- water-solvated [Sb(C10H13N2O8)] complex, roughly square pyramidal, singlet, ligand bound by 2 amine N and 3 carboxyl O, protonated at carboxyl O; ligand, in any protonation state: ethylenediaminetetraacetate: B3LYP-D4/C-PCM with no outer waters minimum Sb–O_carboxyl bond distance 2.192 Å, maximum Sb–O(carboxyl) bond distance 2.242 Å, shortest Sb–N(amine) bond length 2.370 Å, longest antimony–amine N bond length 2.462 Å
- initially bare α-quartz SiO2(0001), closed by siloxane bridges, after replacing 7.0 O per nm² by 2 Cl each, reaction O(surface) + 2 HCl(g) → 2 Cl(surface) + H2O(g), 1.44 nm² cell: (RPA+rSE)@PBEsol//r2SCAN+rVV10 (remark: not checked against measurements; a rebuilt layer, which a real surface needn't reach) coverage-averaged reaction energy, 0 → this coverage 0.03 eV
- fluorinated m-HfO2(-111) at a coverage of 18.3 F atoms nm⁻², surface Hf atom (bonded to 4 F and 4 O; 2.2 Å below the adsorbate-free surface's top heavy atom; one of 2 alike) beside intact adsorbed acetone, coverage 0.76 per nm²: r2SCAN+rVV10 (remark: the surface is metastable, as it has a lower form; a bond of the surface opens) shortest Hf–F bond 1.91 Å, largest bond length d(Hf–F) 2.25 Å, shortest Hf–O bond 2.08 Å, largest bond length d(Hf–O) 2.40 Å
- bilayer of GaSe-type Ga2SeTe (Te-Ga-Ga-Se from the bottom) on SnSe2 in AbC BccB stacking, sites lettered from the bottom, anions in capitals, strained to a common lattice: rev-vdW-DF2 (remark: not checked against measurements; rough, as the gap is nearly or fully closed) absolute VBM position (referenced to the vacuum above) -5.431 eV, E_CBM − E_vac (top side) -5.462 eV
- ZrF4 in the amorphous phase, reaction Zr(OCH3)2* + 2 F* → Zr vacancy + ZrF2(OCH3)2(g) at a top Zr atom (originally bonded to 6 F), 1.39 nm² cell: rev-vdW-DF2//r2SCAN+rVV10 (remark: not checked against measurements; one site of one small amorphous model) E_des(etch product) 2.98 eV
- otherwise H-covered diamond(001)-2×1, reaction H(g) + NH2* → NH* + H2(g) (abstraction by a radical) at a surface C atom, a neighbouring C bears H, 1.01 nm² cell: r2SCAN+rVV10 Bader charge on the reacting N atom in the transition state -0.91 e
- O vacancy near where SiO2 meets the (1-100) face of 4H-SiC, 5.5 Å into the amorphous SiO2 from interface 1, at a site bonded to 2 Si: TASK (remark: one site in one model; the same calculation in HSE06 missed its lab check) (+2/0) charge transition level above the VBM of 4H-SiC 0.33 eV
- decomposition of SiH3CH3* to CH3* + SiH3* on C54-structured TiSi2(111) with Si termination and a precoverage of 5.9 I/nm², 1.36 nm² cell: rev-vdW-DF2 (remark: this method missed its lab check on clean surfaces' barriers; the surface itself rearranges; the layer has a lower arrangement that the search missed; DFT didn't follow the whole path) reverse barrier referenced to the products adsorbed separately 1.48 eV
- polar o-ZrO2 with 6.25% of the cations replaced by Ga and 1.56% of the O sites left vacant as compensation, (001) film at +1% biaxial strain, one quasi-random Zr30Ga2O63 cell, uniform polarization reversal with oxygen crossing the cation planes, through Pbcm: r²SCAN (remark: the same calculation in r2SCAN+rVV10 missed its lab check; real films switch at far lower fields) intrinsic coercive field from the maximum slope of the switching path, forward 16.4 MV/cm, intrinsic coercive field for backward switching, from the steepest slope of the energy path 14.1 MV/cm
- A-La2O3, F-for-O substitution complexed with a Ge-for-La substitution (F_{O}–Ge_{La}), charge -1, spin 1/2, on the O site with 4 La at a mean 2.39 Å, about C1 symmetry, nucleus: O with 3 La at 2.25 to 2.34 Å, 2.65 Å from the atom with the most spin: HSE06 (remark: this charge is never the stable one) oxygen-17 hyperfine interaction tensor eigenvalue closest to zero -3.20 MHz, oxygen-17 hyperfine interaction tensor eigenvalue with the middle absolute value -3.88 MHz, oxygen-17 hyperfine interaction tensor eigenvalue farthest from zero -21.9 MHz, core-polarization contribution to the ¹⁷O isotropic hyperfine coupling constant 4.70 MHz
- LaF3(0001), ligand transfer F* + SiHCl(CH3)2 → H* + SiFCl(CH3)2, which hands H to a top La atom (originally bonded to 9 F), 1.33 nm² cell: transition-state theory on RPBE//r2SCAN+rVV10 (remark: r2SCAN+rVV10 missed its lab check on barriers; a higher saddle may lie on the way; a lower path may exist; the barrier may be largely the molecule's release from another site; the saddle covers only a later part of the step) lg(r/s⁻¹) per free surface site at 150 °C, starting from the gas at a pressure of 1 Torr -18.6, lg(r/s⁻¹) per free surface site at 250 °C, starting from the gas at a pressure of 1 Torr -15.1, lg(r/s⁻¹) per free surface site at 350 °C, starting from the gas at a pressure of 1 Torr -12.7
- alpha-Al2O3, interstitial Ta atom (Ta_{i}), net spin 1 μB at charge +4 and 0 μB at charge +3: DD-r2SCAN (remark: the same atoms are lower as another defect; a lower electronic state was found; an unsure charge correction; one vibration describes it poorly; such barriers missed their lab check, and real ones can be far lower) Marcus-theory energy barrier to electron capture, initial charge +4 1.30 eV, Marcus barrier for hole capture in charge state +3 0.92 eV